intermediate INT1 of aqueous-phase Si–N bond scission by HF$_{2}$⁻ in the Si3N4 model cluster Si(NHSiH$_{3}$)$_{2}$(NH$_{2}$)-NH$_{2}$, 3 further explicit waters, etchant at 1 mol/L, associative path; at this point: adduct
functional: ωB97M-V/SMD//B3LYP-D4
Si-N WBO (bond to leaving group): 0.76
IAO partial charge of the central Si: 1.75 e
intrinsic atomic orbital (IAO) charge of the departing nitrogen: -1.01 e
Wiberg bond order of the new Si–F bond: 0.45

beta-Si3N4 (space group P63/m), C on N's site next to P on Si's site, charge 0, C1 symmetry, atom: the defect's P, with 1 C and 3 N as neighbours
functional: DFT (r2SCAN)
largest eigenvalue of the on-site force-constant matrix (all other atoms held fixed): 52.0 eV/Å²
on-site force constant along the intermediate principal axis (all other atoms fixed): 39.6 eV/Å²
minimum principal value of the onsite force-constant tensor Φ$_{ii}$ (all other atoms clamped): 34.4 eV/Å²

Si(001)-(2×1), bare except at the reaction site, reaction BH* → B* + H* (decomposition of an adsorbed fragment; the group's H moves to a surface Si atom that is two bonds from its site) bridging the two atoms of one dimer (Si and Si), 2.36 nm² surface cell
functional: rev-vdW-DF2//r2SCAN+rVV10
remark: r2SCAN+rVV10 missed its lab check on barriers
energy barrier: 1.63 eV
energy barrier of the reverse step: 0.96 eV

a-InGaZnO$_{4}$, reaction Ga-O + HF → Ga-F + H-O of one molecule with one Ga-O bond, at one 2 Å bond of the attacked GaO5 unit, selected for low transition-state energy, the leaving O bound to 2 Ga and 2 In at 93°, 100° and 121° from the bond
functional: r2SCAN on r2SCAN+rVV10 geometries
remark: the same calculation in r2SCAN+rVV10 missed its lab check on reaction energies; a learned potential made the glass; other bonds change too; the search is unsure in glasses with a metal; the molecule splits at another bond first; the attacked bond doesn't fully break
ΔE$_{rxn}$ (vs. free molecule + empty glass, negative = favourable): -0.90 eV

one Pd atom on free-standing monolayer 1H-MoS2 with one S vacancy in the upper face, at 4% biaxial tension
functional: r2SCAN+rVV10
remark: not checked against measurements; from below, a trap on the path costs more to leave
top-to-bottom penetration barrier (E$_{b}$) from the as-landed adsorbed state: 3.70 eV
permeation barrier through the sheet from the lower side, relative to the adsorption site where the atom lands: 1.72 eV

the Σ59 (553)[1-10] symmetric tilt grain boundary in fcc Rh
functional: PBEsol + Landauer transport
remark: the same calculation in r2SCAN missed its lab check
areal resistance: 0.385 fΩ m²
mean reflection coefficient for electrons: 46.2 %
Landauer conductance per unit area: 1.199 ×10¹⁵ S/m²

Al(N(CH3)3) adsorbed on W(110)
functional: optB88-vdW//rev-vdW-DF2
remark: the same calculation in rev-vdW-DF2 missed its lab check
E$_{f}$ (vs. Al(s), CH$_{4}$(g), NH$_{3}$(g), H$_{2}$(g)): 0.38 eV

the gas-phase dissociative ionization e⁻ + InH2(PH3) → InH2 + PH3⁺ + 2 e⁻
functional: ωB97M-V//ωB97X-D3(BJ)
remark: not checked against measurements
thermochemical threshold E$_{th}$(0 K): 10.14 eV

gas-phase negative ion formation via e⁻ + AlClBr$_{2}$ → AlBr$_{2}$ + Cl⁻
functional: B2GP-PLYP-D3(BJ)//ωB97X-D3(BJ)
remark: not checked against measurements
thermochemical threshold E$_{th}$(0 K): 1.31 eV

SiH$_{2}$OH(ads) → SiHOH(ads) + H(ads) on the Ru(10$\bar{1}$1) surface
functional: r2SCAN+rVV10//rev-vdW-DF2
remark: the same calculation in rev-vdW-DF2 missed its lab check; the barrier may be far too high, as the path may not begin at the reactant's lowest pose
activation barrier relative to the adsorbed reactant: 0.50 eV

oxidative addition reaction PtCl₂(CO)₂ + SiH₄ → PtH(SiH₃)Cl₂(CO)₂ in the gas phase
functional: ωB97M-V//ωB97X-D3(BJ)
remark: this method missed its lab check on activation energies
enthalpy barrier at 298 K with respect to the free reactants on the singlet potential energy surface: 79.3 kJ mol⁻¹

isolated neutral Cl–Ir diatomic system, most stable electronic state found, E = 0 for the dissociated atoms
functional: scalar-relativistic LDA
remark: not checked against measurements
pair potential V(r) at r = 0.7 Å: 579.1 eV
pair potential V(r) at r = 0.8 Å: 347.7 eV
pair potential V(r) at r = 0.9 Å: 209.6 eV

Mg-Hf co-doped h-BN-like Al$_{0.67}$Sc$_{0.33}$N (8.33% Mg, 8.33% Hf of cation sites), constrained to be planar, zero stress, one Al$_{24}$Sc$_{16}$Hf$_{4}$Mg$_{4}$N$_{48}$ special quasirandom structure (SQS)
functional: DFT (r2SCAN)
remark: not checked against measurements
energy relative to the wurtzite-type (B4) structure: 30.9 meV per formula unit

amorphous oxide with a metal composition of In:Ga:Zn = 1:3:2, O atom (bonded to 1 In, 2 Ga and 1 Zn; 3.22 Å from the defect) at an O vacancy (charge +2; the missing O was bonded to 2 In and 1 Ga; nearest metals Ga at 2.0 Å, Ga at 2.4 Å, In at 2.4 Å, In at 3.0 Å and Ga at 3.0 Å)
functional: LAK on r2SCAN geometries
remark: such values missed their lab check; a learned potential made the glass; includes a lasting rearrangement of the glass
¹⁷O C_Q: -2.06 MHz

NiAl (space group Pm-3m), off-center C on Ni's site
functional: DFT (PBEsol)
remark: not checked against measurements
E$_{f}$ − E$_{f}$,min for C sites, Ni-rich limit bounded by zero native defect formation energy: 0.96 eV
E$_{f}$ − E$_{f}$,min for C sites, Al-rich limit bounded by zero native defect formation energy: 0.00 eV
defect formation energy relative to the lowest-energy C site, with chemical potentials halfway between their extremes: 0.19 eV

NiSi2, (223) surface, fluorite structure, unreconstructed, terrace ending in a whole Si-Ni-Si layer, vicinal to (111), third lowest-energy edge termination in PBEsol at midway chemical potentials, whose least coordinated atom is Ni with 4 neighbours, with 1 fewer Si atom per period than the crystal and its terraces would have
functional: RPBE on rescaled PBEsol geometries
remark: not checked against measurements
workfunction: 4.40 eV

silanol-terminated SiO$_{2}$ (α-cristobalite, (101) face) with 4.9 single ≡Si–OH sites per nm², Si atom (in Cl3Si; bonded to 3 Cl, and to O of the surface) of the adsorbed product of the step O-SiMe3* + SiCl4 → O-SiCl3* + SiMe3Cl (earlier: SiMe3(NMe2) binds at O-H and loses NMe2 as HNMe2), θ = 0.61 nm⁻²
functional: PBEsol ΔSCF on r2SCAN+rVV10 geometries
remark: its lab check passed, but had no case like this; the product may have lower forms
Si 2p3/2 core-level binding energy (CLBE, from the surface's pre-adsorption vacuum level, aligned to one measured peak): 109.33 eV
Si 2p3/2 core-level shift with respect to the substrate line: 0.93 eV

Si–H bond-breaking reaction of the model silicon cluster Si(SiH$_{3}$)F$_{2}$-H with water in the aqueous phase, microsolvated by 3 additional waters, in pure water, associative channel
functional: r2SCAN-D4/SMD//B3LYP-D4
remark: this method missed its lab check; the change with temperature is unreliable
lg(k/s⁻¹) per bond from Eyring theory in pure H2O at 80 °C: 5.8
lg(k/s⁻¹) per bond from Eyring theory in pure H2O at 160 °C: 5.7

coincidence interface of NiAl(110) with N-terminated wurtzite AlN(000-1), lattices matched 8:11 by surface cells, in-plane rotation 12.4°, AlN lattice strained to fit by 3.7% and -2.7%
functional: DFT (r2SCAN)
remark: this method missed its lab check; an idealized interface; the partner is strained, as a thick film wouldn't be; a lower structure may exist
work of separation with each face keeping its interfacial atoms: 3.96 J/m2

the gas-phase dissociation AlH3(NHMe2)⁺ → AlH3⁺ + HNMe2
functional: ωB97M-V//ωB97X-D3(BJ)
remark: not checked against measurements
E$_{diss}$ at 0 K: 3.02 eV

β-SiC, interstitial H atom (H$_{\mathrm{i}}$), 3C polytype, charge +1, Cs symmetry, atom: the defect's H, with 1 C and 1 Si as neighbours
functional: DFT (r2SCAN)
Einstein wavenumber ν̃_E in the stiffest direction with the remaining atoms held fixed: 2641 1/cm
second-highest vibrational wavenumber from the single-atom partial Hessian (all other atoms frozen): 947 1/cm
Einstein wavenumber along the softest principal axis (all other atoms fixed): 487 1/cm

amorphous oxide with a metal composition of In:Ga:Zn = 4:2:3, O atom (bonded to 2 In and 1 Zn; 3.27 Å from the defect) at interstitial H (charge +1; as a hydroxyl; nearest metals Zn at 2.4 Å, In at 2.4 Å, In at 2.7 Å, In at 2.8 Å and In at 3.0 Å)
functional: DFT (r2SCAN)
remark: such values missed their lab check; a learned potential made the glass
¹⁷O C_Q: 4.85 MHz
electric field gradient asymmetry parameter: 0.37

breakdown of CHCH(C)O already adsorbed on iridium (211) into CHCHO* and adsorbed C
functional: RPBE//rev-vdW-DF2
activation barrier relative to the adsorbed reactant: 0.59 eV

clean NiSi(010) slab (Miller indices referred to the Pnma cell with b shortest), surface Ni atom (bonded to H and 4 Si, and to Si of the adsorbate; 0.2 Å above the adsorbate-free surface's top heavy atom) beside intact adsorbed SiH2(NMe2)2, θ = 0.89 nm⁻²
functional: PBEsol ΔSCF on r2SCAN+rVV10 geometries
remark: its lab check passed, but had no case like this; the thin slab distorts; the surface is metastable, as it has a lower form; its calibration, in a metal, may not carry over
Fermi-referenced Ni 2p3/2 XPS binding energy calibrated to a single measured peak: 853.62 eV

isolated neutral K–W diatomic system, most stable electronic state found, E = 0 for the dissociated atoms
functional: scalar-relativistic CCSD(T)
remark: not checked against measurements; lacks spin-orbit coupling, which matters here
pair potential V(r) at r = 1.6 Å: 12.96 eV
pair potential V(r) at r = 1.8 Å: 5.939 eV
pair potential V(r) at r = 2 Å: 2.667 eV

LiNbO3-type LiTaO$_{3}$, Ti on the Li site (TiLi), chemical potentials referenced to the elemental phases
functional: hybrid DFT (HSE06)
remark: a hybrid suits this metal reservoir poorly; not checked against measurements
formation energy at the VBM for charge state -1: 6.78 eV

isolated neutral Ti–W diatomic system, lowest-energy state found, separate α and β spatial orbitals
functional: scalar-relativistic r2SCAN
total spin squared ⟨S²⟩ at an interatomic distance of 0.7 Å: 0.00
total spin squared ⟨S²⟩ at an interatomic distance of 0.8 Å: 0.00
total spin squared ⟨S²⟩ at an interatomic distance of 0.9 Å: 0.00
total spin squared ⟨S²⟩ at an interatomic distance of 1 Å: 0.00
total spin squared ⟨S²⟩ at an interatomic distance of 1.1 Å: 0.00
total spin squared ⟨S²⟩ at an interatomic distance of 1.2 Å: 0.00

isolated neutral Ru–In diatomic system, most stable electronic state found, E = 0 for the dissociated atoms
functional: scalar-relativistic r2SCAN
remark: not checked against measurements
pair potential V(r) at r = 1.4 Å: 42.61 eV
pair potential V(r) at r = 1.5 Å: 27.56 eV
pair potential V(r) at r = 1.6 Å: 17.57 eV
pair potential V(r) at r = 1.8 Å: 5.971 eV
pair potential V(r) at r = 2 Å: 0.864 eV
pair potential V(r) at r = 2.2 Å: -1.159 eV

Ag (space group Fm-3m), free-standing 3.05 nm thick (110) film, 21 atomic layers, 300 K, current along [001]
functional: PBEsol on rescaled r2SCAN geometries
remark: not checked against measurements
ballistic conductance per unit width G/W: 29.8 G₀/nm
specific ballistic conductance G$_{b}$/A: 0.767 ×10¹⁵ S/m²
ratio of ballistic conductance per cross-sectional area to that of the bulk: 0.881
fraction of bulk conductivity at the same constant scattering time: 0.782

hydroxylated monoclinic HfO$_{2}$($\bar{1}$11) with 2.3 terminal and 2.3 bridging OH/nm², reaction O-MoO2Cl* + H2O → O-MoO2(OH)* + HCl (co-reactant's ligand exchange; following O-H* + MoO2Cl2 → O-MoO2Cl* + HCl; the grafted Mo is bonded to two O of the surface), 1.31 nm² surface cell
functional: ωB97M-V//r2SCAN+rVV10
remark: not checked against measurements
precursor-state adsorption energy before reaction (negative = bound): -1.42 eV
E(separated products) − E(separated reactants): 0.24 eV
reaction energy from separated reactants to adsorbed products, before desorption: -0.02 eV
energy required to desorb the gaseous product: 0.26 eV

B-Ta$_{2}$O$_{5}$, interstitial Li atom (Li$_{\mathrm{i}}$), chemical potentials referenced to the elemental phases
functional: hybrid DFT (HSE06)
remark: a lower state may be missing; not converged with the cell's size; not checked against measurements
formation energy at the VBM for charge state 0: -0.99 eV

Sc(Hf) substitutional point defect at the 180° domain wall with (100) wall plane in FE orthorhombic Pca2_1 HfO$_{2}$, defect of charge -1 at (0, 0, 0) in paraelectric parent coordinates, one per 51 Å² of wall, tetragonal pattern unreversed, polar layers unshifted, oxygen staying within its cation tetrahedron as the wall advances
functional: LDA on r2SCAN+rVV10 geometries
remark: not checked against measurements; the fixed cell favours places midway through a step; depends on the cell's width; uncorrected for its images' field, which can attract the wall
activation energy for the domain wall to step through the defect (easier direction): 0.339 eV
barrier to the wall stepping through the defect in the less favorable direction: 0.342 eV
overall energy barrier for the domain wall to pass the defect, easier direction: 0.347 eV
highest overall energy barrier for domain-wall motion past the defect in the harder direction: 0.349 eV